Calculations on interstitial silicon just below the aluminum-terminated (110) surface of Al3Ti (1.4 Si atoms/nm², most stable site up to 2.15 Å deep) with rev-vdW-DF2 (remark: metastable, as a structure with a displaced host atom lies over 1 eV lower) yield a Si height above the topmost atoms of the clean surface of -1.22 Å, a closest silicon–aluminum contact distance of 2.30 Å, a closest silicon–titanium contact distance of 2.77 Å and a partial charge on Si from Bader analysis of -2.70 e.